According to PBEsol, a neutral S vacancy (site 2 of 6) in Cd₂HgS₃ in P3m1, #156 (36-atom simulation cell) has a mean outward shift of the defect site's first shell of neighbours of -0.332 Å and a largest shift of a host atom of 0.783 Å.

According to PBE, In₂GaAlN₄ in Pm, #6 has a volume of 13.6 Å³ per atom.

At the PBE level, the (10-10) surface of InSc2N3 in P-3m1 (11.2 Å film) shows a surface energy of 2.61 J/m².

According to PBE+D3(BJ), Hf2Sn2S3Te4Se in Pm has a formation energy of -0.70 eV per atom.